compound & system & method & remark & QCC C_Q for In-115 [MHz] \\
\hline
low-density a-InGaZnO$_{4}$ (ρ = 5.24 g/cm³) & In atom (bonded to 5 O; 3.67 Å from the defect) at interstitial H (charge -1; as H on metal; nearest metals Ga at 1.6 Å, Ga at 1.8 Å, Ga at 2.6 Å, Zn at 2.7 Å and Zn at 3.4 Å) & HSE06 on r2SCAN geometries & such values missed their lab check, which had only other elements; a learned potential made the glass; usually not the lowest form at this charge & -310 \\